According to r2SCAN, Sc4Co3Zn (P4/mmm, no. 123) has a formation enthalpy of -0.34 eV/atom.
At the r2SCAN level, Sr3(PO4)2 (P21/c, no. 14) shows a formation enthalpy of -3.06 eV/atom. In experiments on Sr3(PO4)2 (R-3m), the formation enthalpy is -985.4 kcal/mol (298 K).
At the r²SCAN+rVV10 level, BaBi2O4 (R-3m, no. 166) shows a formation enthalpy of -1.78 eV/atom.
At the r2SCAN level, La3Mg3IrPt2 (P-62m, no. 189) shows a formation enthalpy of -0.85 eV/atom.
At the r2SCAN level, CaTi2Ga4 (I4/mmm, no. 139) shows a formation enthalpy of -0.50 eV/atom.
At the r²SCAN+rVV10 level, Ca4BiSbS (I4mm, no. 107) shows a formation enthalpy of -1.44 eV/atom.
At the r2SCAN level, Sr2GaSn (Amm2, no. 38) shows a formation enthalpy of -0.68 eV/atom.
At the r2SCAN level, CePu4Co3 (P4/mbm, no. 127) shows a formation enthalpy of 0.02 eV/atom.
At the r²SCAN+rVV10 level, LaSn2Bi3 (Pmc21, no. 26) shows a formation enthalpy of -0.36 eV/atom.
At the r2SCAN level, CaNb4Se8 (C2/m, no. 12) shows a formation enthalpy of -1.17 eV/atom.
According to r2SCAN, Sc2Mn4Ni3C3 (C2/c, no. 15) has a formation enthalpy of -0.28 eV/atom.
At the r2SCAN level, Rb2GdDyO4 (P-3m1, no. 164) shows a formation enthalpy of -2.92 eV/atom.
According to r2SCAN, K3Na2CuF9 (P21/m, no. 11) has a formation enthalpy of -2.49 eV/atom.
At the r2SCAN level, Ca2NiIn2 (C2/m, no. 12) shows a formation enthalpy of -0.41 eV/atom.
According to r2SCAN, Ni3Co2Te8 (C2/m) has a formation enthalpy of -0.11 eV/atom.
At the r²SCAN+rVV10 level, Rb2NiMnSe4 (Fddd, no. 70) shows a formation enthalpy of -0.88 eV/atom.
According to r2SCAN, Ra2PuAmO6 (Fm-3m) has a formation enthalpy of -3.13 eV/atom.
At the r2SCAN level, Nb2V3Al (P63/mmc, no. 194) shows a formation enthalpy of -0.16 eV/atom.
According to r2SCAN, CoAs2 (Pbca, no. 61) has a formation enthalpy of -0.24 eV/atom. Experimentally, CoAs2 (marcasite, Pnnm) has a formation enthalpy of -22 kcal/mol (298 K).
At the r2SCAN level, LaY4Sc (C2/m, no. 12) shows a formation enthalpy of 0.08 eV/atom.
According to r2SCAN, Mg3Ru2Ga3 (P-62m, no. 189) has a formation enthalpy of -0.20 eV/atom.
According to r²SCAN+U, Bi2AlCrO6 (R3, no. 146) has a formation enthalpy of -2.10 eV/atom.
At the r²SCAN+U level, ZnCr2SnO6 (R3) shows a formation enthalpy of -2.07 eV/atom.
At the r2SCAN level, Ca2Zn3Al6 (P-62m, no. 189) shows a formation enthalpy of -0.27 eV/atom.